Crystal  Symmetry  Case  Theory  Remark  Formation energy [eV]
ZrTiTa₂Si₈  Amm2  neutral V_Ta defect, 36-atom cell, from the pure elements  SevenNet-l3i5 (machine-learned potential)  -  2.28
MgZn5S3Se3  Cm  neutral Se vacancy (site 1 of 3), 36-atom cell, from the pure elements  DFT (PBEsol)  -  3.46
Pt₂BiSb  P6̄m2  neutral V_Pt defect, 32-atom cell, from the pure elements  DFT (PBEsol)  -  0.59
HfZrSn₂S₈  C2/m  neutral V_S defect (next to 2 Sn and 1 Zr), 24-atom cell, from the pure elements  HSE06 hybrid DFT  doubtful: it includes the strain energy of another functional's geometry  1.79
Sr₂ZrAlO₆  Fm3̄m  neutral V_O defect, 30-atom cell, from the pure elements  r2SCAN meta-GGA  doubtful  0.25
Ba2Mg6Ge3  P31m  neutral Mg vacancy (10-fold site), 33-atom cell, from the pure elements  HSE06 hybrid DFT  doubtful: it includes the strain energy of another functional's geometry  1.21
RuNi4  I4/m  neutral C interstitial, 30-atom cell, Ru-rich  optB88-vdW  doubtful: it includes the strain energy of another functional's geometry  1.16
Y₄CNO₂  I4/mmm  neutral Nᵢ defect, 32-atom cell, from the pure elements  r2SCAN meta-GGA  -  -0.13
HfPtAl  P31m  neutral V_Pt defect (next to 6 Al and 3 Hf), 27-atom cell, from the pure elements  r2SCAN meta-GGA  -  3.67
Sn₃Ge₄Si₅  Cm  neutral V_Si defect (next to 1 Ge and 3 Sn), 24-atom cell, from the pure elements  HSE06 hybrid DFT  doubtful: it includes the strain energy of another functional's geometry  1.55
PdAu₅In₂  Pbam  neutral V_Au defect (site 2 of 3), 32-atom cell, from the pure elements  HSE06 hybrid DFT  doubtful: it includes the strain energy of another functional's geometry  0.34
MnS₂  Pm  neutral Hᵢ defect, 24-atom cell, Mn-rich  vdW-DF2  doubtful: it includes the strain energy of another functional's geometry  0.48